Calculated properties

RhGaSe3, Zn atom occupying a Ga lattice site (Zn_Ga) in a sheet, 1 in every 4 substituted
functional: r2SCAN
unit-cell edge length a: 3.737 Å
unit-cell edge length b: 6.372 Å
separation of the outermost nuclei along the surface normal: 6.840 Å
average distance from the dopant site to its 4 nearest neighbors: 2.472 Å
relative change in area per atom: -0.268 %